Within r²SCAN, TiAg₃(001) (P4/nmm) is found to have a surface formation energy of 0.96 J/m^2. The (11-2) surface of Ag7Al3 (C2/m) was studied in r²SCAN, where its surface formation energy equals 0.92 J/m^2. Within r2SCAN+rVV10, Sc₂TaB₆(202̄1) (P6/mmm) is found to have a surface formation energy of 3.49 J/m^2. Within r2SCAN+rVV10, ScCuIn₂(114) (I4/mmm) is found to have a surface formation energy of 1.27 J/m^2. Ag₂SiTeS₂(100) (Imm2) was studied in r2SCAN+rVV10, where its surface formation energy equals 0.40 J/m^2. Within r2SCAN+rVV10, Sc₄Ir₇Ga₆(211) (Im3̄m) is found to have a surface formation energy of 1.99 J/m^2. Within r²SCAN, CaYIn(0001) (P6₃/mmc) is found to have a surface formation energy of 0.88 J/m^2. Zr₄Re₂N(331) (Fd3̄m) was studied in r²SCAN, where its surface formation energy equals 2.31 J/m^2. Within r²SCAN, Zr₂ZnGa₂(211) (P4/mbm) is found to have a surface formation energy of 1.67 J/m^2. AlSbI₆(021) (C2/m) was studied in r2SCAN+rVV10, where its surface formation energy equals 0.13 J/m^2. Co₅SiB₂(111) (I4/mcm) was studied in r²SCAN, where its surface formation energy equals 2.53 J/m^2. Within r2SCAN+U, KLuMnWO₆(001) (P2₁) is found to have a surface formation energy of 0.55 J/m^2.